Calculated properties

r2SCAN run on W (Pm-3n), V migration by the vacancy mechanism, on W's site, paired with a vacancy of W (remark: this method missed its lab check on differences between solutes) finished: intrinsic diffusion activation energy (equilibrium vacancies) = 6.67 eV, diffusion activation energy at constant vacancy concentration = 2.90 eV
HSE06 run on cubic diamond (C), Al-vacancy complex (V(C)–Al(C)), charge 0, spin 1/2, about Cs symmetry, nucleus: Al with 6 C at 1.98 to 2.06 Å, part of the defect, 2.06 Å from the atom with the most spin (remark: the isotropic part lacks core polarization) finished: isotropic hyperfine parameter a for ²⁷Al = -82.3 MHz, axial part b of the aluminum-27 hyperfine interaction (A∥ = A_iso + 2b) = 1.94 MHz
rev-vdW-DF2 run on reaction Ru(dmpd)2* → Ru(CH3C(CH2)CC(CH2)CH3)(dmpd)* + H* on Ru(10-11), dmpd: 2,4-dimethylpentadienyl (remark: this method puts whole depositions too far uphill; close to its periodic image, so may depend on the cell's size) finished: energy of reaction with all species adsorbed separately = -3.65 eV
ωB97M-V//ωB97X-D3(BJ) run on gas-phase proton-transfer reaction MoOCl2I2 + HI → MoOClI3 + HCl (remark: this method missed its lab check on activation energies) finished: activation enthalpy at 298 K relative to the separated reactants on the singlet surface = 46.0 kJ mol⁻¹
TASK on r2SCAN geometries run on rhombohedral (R3m) InGaZnO4 in which 4% of the Zn is replaced by Si ([Si] = 4.9×10²⁰ cm⁻³), layered Ga/Zn ordering, periodically repeated neutral impurities of C_s symmetry, r2SCAN lattice of the pure host crystal, spin-orbit coupling not included (remark: the same calculation in HSE06 missed its lab check) finished: calculated change in the gap between the host-like VBM and CBM on doping = -0.059 eV
HISS run on ordered Hf0.5Zr0.5O2 (Pc), N interstitial, spin-polarized, total moment 0 μB at charge state +3 and 1 μB at charge state +2, not the lowest-energy structure but a metastable one at charge state +2 (remark: the carrier changes its orbital on the way; one vibration describes it poorly; the host also self-traps holes; such barriers missed their lab check, and real ones can be far lower) finished: classical barrier for hole capture at charge state +2 (configuration-coordinate diagram) = 0.01 eV, Marcus activation energy for hole capture by the defect in charge state +2 = 0.08 eV
RPBE on rescaled r2SCAN geometries run on Rh1 Si1 (Pnma), diffusion of interstitial P, stable configuration: substitutional P on the Si sublattice plus the ejected Si atom (remark: not checked against measurements; the lowest interstitial has a host atom off its site, which may take a high barrier to reach; in the undisturbed crystal it would dissolve less, bind to vacancies more strongly and perhaps move faster; one hop wasn't confirmed by a DFT saddle, so a barrier may be higher; reaching this path from the most stable site may cost more) finished: migration barrier for 3D diffusion without ZPE correction = 1.12 eV, migration energy E_m for three-dimensional diffusion including r2SCAN ZPE = 1.11 eV
rev-vdW-DF2 run on bare Rh(111) substrate, ordered monolayer of the carboxylic acid C7H6O2 (R-COOH → RCOO* + ½ H2, R = phenyl), 4.6 molecules/nm², 2 per cell (remark: not checked against measurements) finished: ΔE_rxn per molecule (vs uncoated surface + gas, negative if favourable) = -1.18 eV, energy change per unit area on reaction of the gas with the uncoated surface (negative if energy is released) = -5.4 eV/nm², work function Φ of the uncoated substrate = 5.46 eV
r2SCAN ΔSCF on r2SCAN+rVV10 geometries run on adsorbate-free Ta(110), C atom (in C2H5Al; bonded to 3 H and Al) of reacted AlMe3 (split into C2H5Al (on Ta), H (on Ta) and CH3 (on Ta)), adsorbed at an areal density of 0.81/nm² (remark: its lab check passed, but had no case like this; other products may be lower; a charge-transfer final state, so the main line may lie higher) finished: C 1s binding energy (referenced to the Fermi level, calibrated to one measured line) = 283.50 eV
PBEsol run on a single Si adatom on Pd(111) (remark: not checked against measurements) finished: adsorption energy relative to the free atom (negative = bound) = -6.478 eV
r2SCAN on HSE06 geometries run on hexagonal GaN, Au interstitial, charge +2, spin 1/2, about Cs symmetry, nucleus: Ga with 4 N at 1.88 to 2.22 Å, 1 Au at 2.33 Å and 3 Ga at 2.57 to 2.73 Å, part of the defect, 3.54 Å from the atom with the most spin (remark: the isotropic part lacks core polarization; in a test radical the isotropic part was over 25% off the all-electron value) finished: isotropic hyperfine parameter a(⁶⁹Ga) = -2.02 MHz, ⁶⁹Ga anisotropic hyperfine parameter b (A∥ = a + 2b) = -1.04 MHz
G0W0 from r2SCAN + r2SCAN relaxation energies run on alpha-TeO2, Au interstitial (remark: a lower state may be missing; spin-orbit coupling matters here, and is left out; less sure for a partly filled d or f shell; the carriers may be the host's own; an unsure finite-size correction; a charge may not be stable; the host's gap may be too narrow; not converged with the cell's size; not checked against measurements) finished: triple donor level (+2/+3) above E_v = 1.05 eV
HSE06 on r2SCAN geometries run on non-crystalline In-Ga oxide of metal composition In:Ga = 3:1, In atom (bonded to 6 O and 1 H; to 6 O without the defect; 2.07 Å from the defect) at an O vacancy holding two H (charge +2; as one H on metal and a hydroxyl; the missing O was bonded to 3 In and 1 Ga; nearest metals In at 2.1 Å, Ga at 2.2 Å, In at 2.2 Å, In at 2.5 Å and In at 3.4 Å) (remark: such values missed their lab check, which had only other elements; a learned potential made the glass) finished: ¹¹⁵In quadrupolar coupling constant C_Q = -62 MHz
r2SCAN+rVV10 run on single lead atom on the (111) face of aluminum (remark: this method missed its lab check on metal adatoms) finished: adsorption energy relative to the free atom (negative = bound) = -2.984 eV
r2SCAN run on non-crystalline In-Ga oxide of metal composition In:Ga = 1:5, O atom (neighbours Ga at 1.85 Å (which has 4 O), Ga at 1.89 Å (4 O), Ga at 1.89 Å (4 O)), pristine, quenched model 4 (remark: not checked against measurements; a learned potential made the glass) finished: initial-state O 1s core-level binding energy shift relative to the O average in the defect-free film = 0.28 eV
LAK on r2SCAN geometries run on amorphous In-Ga-Zn oxide (In:Ga:Zn = 2:1:3), Zn atom (bonded to 4 O; 3.95 Å from the defect) at an O vacancy (charge +2; the missing O was bonded to 1 In, 1 Ga and 2 Zn; nearest metals Zn at 2.1 Å, Zn at 2.3 Å, In at 2.4 Å, Ga at 2.4 Å and Zn at 3.3 Å) (remark: such values missed their lab check; a learned potential made the glass) finished: ⁶⁷Zn C_Q = 21.8 MHz